amorphous In-Ga oxide (In:Ga = 1:1), O atom (bonded to 3 In and 1 Ga; 2.97 Å from the defect) at interstitial H (charge -1; as H on metal; nearest metals Ga at 1.6 Å, Ga at 2.0 Å, Ga at 2.8 Å, In at 3.2 Å and In at 3.2 Å) by r2SCAN (remark: such values missed their lab check; a learned potential made the glass; usually not the lowest form at this charge) → ¹⁷O quadrupole coupling constant (C_Q) 2.67 MHz, electric field gradient asymmetry parameter 0.51
amorphous In-Zn oxide (In:Zn = 1:3), O atom (bonded to 1 In and 3 Zn; 3.36 Å from the defect) at an O vacancy (charge 0; the missing O was bonded to 1 In and 3 Zn; nearest metals Zn at 1.7 Å, Zn at 1.8 Å, In at 2.0 Å, Zn at 2.4 Å and In at 3.3 Å) by r2SCAN (remark: such values missed their lab check; a learned potential made the glass) → ¹⁷O quadrupole coupling constant (C_Q) -2.66 MHz, electric field gradient asymmetry parameter 0.45
amorphous InGaZnO4 of low density (4.75 g/cm³), O atom (bonded to 1 Ga and 2 Zn; to 1 In, 1 Ga and 2 Zn without the defect; 3.21 Å from the defect) at interstitial H (charge -1; as a hydroxyl; nearest metals Zn at 2.6 Å, In at 2.8 Å, In at 2.8 Å, Zn at 2.9 Å and Zn at 3.1 Å) by r2SCAN (remark: such values missed their lab check; a learned potential made the glass; it may ionize in a larger cell; metals trap two of the electrons, and in HSE06 such forms are almost never as stable as charge +1) → ¹⁷O quadrupole coupling constant (C_Q) 4.87 MHz, electric field gradient asymmetry parameter 0.35
amorphous oxide of Ga and Zn in the atomic ratio 1:5, O atom (bonded to 2 Ga and 2 Zn; 3.92 Å from the defect) at interstitial H (charge +1; as a hydroxyl; nearest metals Zn at 2.6 Å, Zn at 2.7 Å, Zn at 2.8 Å, Zn at 3.0 Å and Zn at 3.0 Å) by LAK on r²SCAN geometries (remark: such values missed their lab check; a learned potential made the glass; includes a lasting rearrangement of the glass; the sign means little, as η is near 1) → ¹⁷O quadrupole coupling constant (C_Q) 2.62 MHz
amorphous In-Ga-Zn oxide (In:Ga:Zn = 1:1:4), O atom (bonded to 1 In, 1 Ga and 1 Zn at 1.82 to 2.16 Å), defect-free, quenched sample 3 by HSE06 on r²SCAN geometries (remark: such values missed their lab check; a learned potential made the glass; the sign means little, as η is near 1) → ¹⁷O quadrupole coupling constant (C_Q) 5.11 MHz
amorphous oxide of In and Ga in the atomic ratio 1:5, O atom (bonded to 3 Ga; 2.56 Å from the defect) at an O vacancy holding two H (charge 0; as two H on metals; the missing O was bonded to 1 In and 3 Ga; nearest metals Ga at 2.1 Å, Ga at 2.1 Å, In at 2.3 Å, Ga at 2.8 Å and In at 3.5 Å) by r2SCAN (remark: such values missed their lab check; a learned potential made the glass) → ¹⁷O quadrupole coupling constant (C_Q) 6.24 MHz, electric field gradient asymmetry parameter 0.57
amorphous InGaZnO_x (In/Ga/Zn molar ratio 3/1/2), O atom (bonded to 2 In and 1 Zn; 3.20 Å from the defect) at an O vacancy (charge 0; the missing O was bonded to 4 In; nearest metals In at 1.7 Å, In at 2.1 Å, In at 2.2 Å, In at 2.4 Å and Ga at 3.4 Å) by HSE06 on r²SCAN geometries (remark: such values missed their lab check; a learned potential made the glass; includes a lasting rearrangement of the glass) → ¹⁷O quadrupole coupling constant (C_Q) 5.87 MHz
amorphous In-Ga-Zn oxide (In:Ga:Zn = 1:2:1), O atom (bonded to 1 In, 1 Ga and 1 Zn at 1.83 to 2.19 Å), defect-free, quenched sample 2 by LAK on r²SCAN geometries (remark: such values missed their lab check; a learned potential made the glass) → ¹⁷O quadrupole coupling constant (C_Q) 3.36 MHz
amorphous In-Ga-Zn oxide (In:Ga:Zn = 3:1:1), O atom (bonded to 3 In and 1 Ga at 1.85 to 2.30 Å), defect-free, quenched sample 2 by r²SCAN with semicore states (remark: such values missed their lab check; a learned potential made the glass) → ¹⁷O quadrupole coupling constant (C_Q) 3.23 MHz
amorphous In-Ga oxide (In:Ga = 1:2), O atom (bonded to 2 In and 2 Ga; 3.18 Å from the defect) at an O vacancy holding one H (charge +1; as H on metal; the missing O was bonded to 1 In and 3 Ga; nearest metals Ga at 2.1 Å, Ga at 2.1 Å, In at 2.2 Å, Ga at 2.4 Å and Ga at 3.2 Å) by LAK on r²SCAN geometries (remark: such values missed their lab check; a learned potential made the glass) → ¹⁷O quadrupole coupling constant (C_Q) 2.62 MHz
amorphous In-Ga-Zn oxide (In:Ga:Zn = 1:3:2), O atom (bonded to 2 Ga and 1 Zn; 3.81 Å from the defect) at interstitial H (charge +1; as a hydroxyl; nearest metals Zn at 2.4 Å, In at 2.5 Å, In at 2.8 Å, Ga at 2.9 Å and Zn at 2.9 Å) by LAK on r²SCAN geometries (remark: such values missed their lab check; a learned potential made the glass) → ¹⁷O quadrupole coupling constant (C_Q) 4.35 MHz
amorphous oxide of In and Ga in the atomic ratio 3:1, O atom (bonded to 1 In and 2 Ga; 3.45 Å from the defect) at interstitial H (charge -1; as H on metal; nearest metals In at 1.8 Å, In at 2.0 Å, Ga at 2.8 Å, In at 3.0 Å and Ga at 3.7 Å) by HSE06 on r²SCAN geometries (remark: such values missed their lab check; a learned potential made the glass; usually not the lowest form at this charge) → ¹⁷O quadrupole coupling constant (C_Q) 5.16 MHz
amorphous InGaZnO_x (In/Ga/Zn molar ratio 4/2/3), O atom (bonded to 1 In and 2 Ga; 3.76 Å from the defect) at interstitial H (charge -1; as H on metal; nearest metals Zn at 1.8 Å, In at 1.9 Å, Zn at 3.0 Å, Zn at 3.1 Å and In at 3.2 Å) by r2SCAN (remark: such values missed their lab check; a learned potential made the glass; usually not the lowest form at this charge) → ¹⁷O quadrupole coupling constant (C_Q) 5.43 MHz, electric field gradient asymmetry parameter 0.43
amorphous InGaZnO_x (In/Ga/Zn molar ratio 2/1/1), O atom (bonded to 1 In and 3 Ga; 3.71 Å from the defect) at interstitial H (charge +1; as a hydroxyl; nearest metals Ga at 2.3 Å, In at 2.4 Å, Ga at 2.5 Å, Ga at 2.8 Å and In at 3.0 Å) by LAK on r²SCAN geometries (remark: such values missed their lab check; a learned potential made the glass) → ¹⁷O quadrupole coupling constant (C_Q) 2.13 MHz
amorphous InGaZnO_x (In/Ga/Zn molar ratio 2/1/2), O atom (bonded to 3 In and 1 Zn; 3.20 Å from the defect) at interstitial H (charge -1; as H on metal; nearest metals Ga at 1.7 Å, In at 1.9 Å, In at 3.0 Å, Ga at 3.0 Å and In at 3.2 Å) by HSE06 on r²SCAN geometries (remark: such values missed their lab check; a learned potential made the glass; usually not the lowest form at this charge) → ¹⁷O quadrupole coupling constant (C_Q) 2.07 MHz
amorphous InGaZnO_x (In/Ga/Zn molar ratio 2/2/1), O atom (bonded to 3 Ga; 3.85 Å from the defect) at interstitial H (charge -1; as a hydroxyl; nearest metals Ga at 2.3 Å, In at 2.5 Å, In at 2.7 Å, In at 2.9 Å and Zn at 3.2 Å) by HSE06 on r²SCAN geometries (remark: such values missed their lab check; a learned potential made the glass; metals trap two of the electrons, and in HSE06 such forms are almost never as stable as charge +1) → ¹⁷O quadrupole coupling constant (C_Q) 5.97 MHz
amorphous Ga-Zn oxide (Ga:Zn = 1:1), O atom (bonded to 1 Ga and 2 Zn; 3.12 Å from the defect) at an O vacancy (charge 0; the missing O was bonded to 2 Ga and 2 Zn; nearest metals Zn at 1.7 Å, Ga at 1.8 Å, Ga at 1.8 Å, Zn at 2.6 Å and Zn at 3.1 Å) by r2SCAN (remark: such values missed their lab check; a learned potential made the glass; the sign means little, as η is near 1) → ¹⁷O quadrupole coupling constant (C_Q) -4.62 MHz, electric field gradient asymmetry parameter 0.96
amorphous In-Zn oxide (In:Zn = 1:5), O atom (bonded to 2 In and 1 Zn; 3.14 Å from the defect) at an O vacancy holding two H (charge +2; as one H on metal and a hydroxyl; the missing O was bonded to 3 In; nearest metals In at 2.1 Å, In at 2.2 Å, In at 2.9 Å, Zn at 3.5 Å and In at 3.6 Å) by HSE06 on r²SCAN geometries (remark: such values missed their lab check; a learned potential made the glass) → ¹⁷O quadrupole coupling constant (C_Q) 5.58 MHz
amorphous InGaZnO_x (In/Ga/Zn molar ratio 1/1/2), O atom (bonded to 1 In and 3 Zn; 2.97 Å from the defect) at an O vacancy (charge 0; the missing O was bonded to 2 In and 2 Zn; nearest metals Zn at 1.7 Å, In at 1.8 Å, In at 2.5 Å, Zn at 2.6 Å and Zn at 3.5 Å) by LAK on r²SCAN geometries (remark: such values missed their lab check; a learned potential made the glass) → ¹⁷O quadrupole coupling constant (C_Q) -3.17 MHz
amorphous Ga-Zn oxide (Ga:Zn = 5:1), O atom (bonded to 2 Ga and 1 Zn at 1.81 to 2.02 Å), defect-free, quenched sample 2 by r²SCAN with semicore states (remark: such values missed their lab check; a learned potential made the glass) → ¹⁷O quadrupole coupling constant (C_Q) 6.20 MHz
amorphous InGaZnO_x (In/Ga/Zn molar ratio 2/1/3), O atom (bonded to 1 Ga and 2 Zn; 2.78 Å from the defect) at an O vacancy (charge +2; the missing O was bonded to 2 In, 1 Ga and 1 Zn; nearest metals In at 2.4 Å, In at 2.5 Å, Zn at 2.6 Å, Ga at 2.8 Å and Zn at 2.9 Å) by LAK on r²SCAN geometries (remark: such values missed their lab check; a learned potential made the glass) → ¹⁷O quadrupole coupling constant (C_Q) 4.48 MHz
amorphous In-Zn oxide (In:Zn = 1:1), O atom (bonded to 2 In and 2 Zn; 3.20 Å from the defect) at an O vacancy holding one H (charge -1; as H on metal; the missing O was bonded to 3 In and 1 Zn; nearest metals In at 1.7 Å, In at 2.3 Å, In at 2.5 Å, In at 2.5 Å and Zn at 3.5 Å) by LAK on r²SCAN geometries (remark: such values missed their lab check; a learned potential made the glass; it may ionize in a larger cell; metals trap two of the electrons, and in HSE06 such forms are almost never as stable as charge +1; the sign means little, as η is near 1) → ¹⁷O quadrupole coupling constant (C_Q) -1.76 MHz
amorphous InGaZnO_x (In/Ga/Zn molar ratio 5/1/3), O atom (bonded to 2 In, 1 Ga and 1 Zn; 3.77 Å from the defect) at an O vacancy (charge +2; the missing O was bonded to 3 In and 1 Zn; nearest metals In at 2.3 Å, In at 2.7 Å, Zn at 2.7 Å, In at 2.8 Å and In at 3.4 Å) by LAK on r²SCAN geometries (remark: such values missed their lab check; a learned potential made the glass; includes a lasting rearrangement of the glass) → ¹⁷O quadrupole coupling constant (C_Q) 1.33 MHz